According to DFT (r2SCAN), Sn2ULi3S6 in C2/m, #12 has an electron mass (at 8° from a) of 5.3 m_e, an electron mass (along b) of 13 m_e and an electron mass (at 8° from the normal to the ab plane) of 14 m_e. According to r2SCAN+U, InNiTeO6 in P42nm, #102 has an electron mass (in the ab plane) of 9.0 m_e and an electron mass (along c) of 1.3 m_e. According to r2SCAN+rVV10, DyPbTlCl6 in P-31c, #163 has an electron mass (in the ab plane) of 1.4 m_e and an electron mass (along c) of 3.6 m_e. At the r2SCAN+rVV10 level, AlSiS3 in P-31m, #162 shows an electron mass (in the ab plane) of 0.39 m_e and an electron mass (along c) of 0.59 m_e. At the r2SCAN+rVV10 level, Bi2Ba4O in P21/m, #11 shows an electron mass (along b) of 0.20 m_e, an electron mass (at 6° from the normal to the bc plane) of 0.25 m_e and an electron mass (at 6° from c) of 0.58 m_e. At the r2SCAN+U level, double perovskite MnCoNd2O6 shows an electron mass (at 2° from the normal to the ab plane) of 1.4 m_e, an electron mass (along b) of 1.6 m_e and an electron mass (at 2° from a) of 2.3 m_e. According to DFT (r2SCAN), CrVO4-type indium phosphate has an electron mass (along c) of 0.36 m_e, an electron mass (along a) of 0.40 m_e and an electron mass (along b) of 0.48 m_e. At the r2SCAN+rVV10 level, C13H12ClN3O3S in P-1, #2 shows an electron mass (at 17° from [111]) of 3.9 m_e, an electron mass (at 20° from b) of 5.5 m_e and an electron mass (at 18° from [10−1]) of 26 m_e. According to r2SCAN+rVV10, Tl3YPu2S6 in C2/m has an electron mass (along b) of 29 m_e. According to r2SCAN+rVV10, CsHg2PuBr8 in P-1 has an electron mass (at 4° from [01−1]) of 8.0 m_e, an electron mass (at 23° from a) of 17 m_e and an electron mass (at 16° from [1−1−1]) of 26 m_e. At the DFT (r2SCAN) level, Ag2BiSbSe4 in Imma shows an electron mass (along a) of 0.24 m_e, an electron mass (along b) of 0.24 m_e and an electron mass (along c) of 0.25 m_e. At the DFT (r2SCAN) level, UCu4Ba2Se6 in P21/c, #14 shows an electron mass (along b) of 2.6 m_e, an electron mass (at 6° from the normal to the bc plane) of 3.3 m_e and an electron mass (at 6° from c) of 5.6 m_e. According to r2SCAN+rVV10, Y2NdRb3S6 in C2/m, #12 has an electron mass (along b) of 0.51 m_e, an electron mass (along a) of 0.52 m_e and an electron mass (normal to the ab plane) of 0.70 m_e. According to DFT (r2SCAN), UCsO3Cl in P21/m, #11 has an electron mass (along b) of 7.3 m_e. At the DFT (r2SCAN) level, ZnCd2CaO4 in P2/m, #10 shows an electron mass (at 10° from a) of 0.25 m_e and an electron mass (across that direction) of 0.26 m_e. At the r2SCAN+rVV10 level, C18H30N12NiO8S6 in P-1 shows an electron mass (along a) of 17 m_e.